When the (111) surface of CuPt7 (Fm-3m) is calculated with DFT-r2SCAN, the surface energy is 1.72 J/m². We ran DFT-r2SCAN on the (111) surface of Ir3Sn7 (Im-3m) and found that its surface energy is 0.78 J/m². We ran r2SCAN+rVV10 on the (411) surface of Sc3AsTe3 (I4132) and found that its surface energy is 0.76 J/m². When the (111) surface of La2InTe (Cmcm) is calculated with DFT-r2SCAN, the surface energy is 0.64 J/m². When the (101) surface of Zr2Ta3Ge4 (Pnma) is calculated with DFT-r2SCAN, the surface energy is 1.79 J/m². When the (21-30) surface of GeNSc2 (P6_3/mmc) is calculated with DFT-PBEsol, the surface energy is 1.64 J/m². We ran DFT-r2SCAN on the (311) surface of IrGa2 (Fm-3m) (remark: perhaps lowered by a distortion) and found that its surface energy is 1.17 J/m². When the (311) surface of Cr2MgSe4 (Fd-3m) is calculated with DFT-r2SCAN, the surface energy is 0.79 J/m². We ran DFT-r2SCAN on the (11-3) surface of double perovskite AlCa2O6Ta and found that its surface energy is 1.60 J/m². We ran DFT-r2SCAN on the (312) surface of Pt2ThZn4 (I4/mmm) and found that its surface energy is 0.98 J/m². We ran DFT-r2SCAN on the (111) surface of BaLa3MgAlO8 (Amm2) and found that its surface energy is 1.03 J/m². We ran DFT-r2SCAN on the (0001) surface of α-Zr (P63/mmc) and found that its surface energy is 1.76 J/m². When Zr (α (hcp), P63/mmc) is measured, the mean surface energy is 1.9 J/m². We ran DFT-r2SCAN on the (211) surface of L10 GaTi (P4/mmm) and found that its surface energy is 1.79 J/m². We ran r2SCAN+rVV10 on the (10-1) surface of realgar (tetraarsenic tetrasulfide) (P2_1/c) and found that its surface energy is 0.18 J/m². We ran DFT-r2SCAN on the (110) surface of Cs12GaHg12Sb11Se36 (Cm) (remark: perhaps lowered by a distortion) and found that its surface energy is 0.21 J/m². When the (001) surface of Ag3BiTe4 (P2/m) is calculated with r2SCAN+rVV10, the surface energy is 0.30 J/m².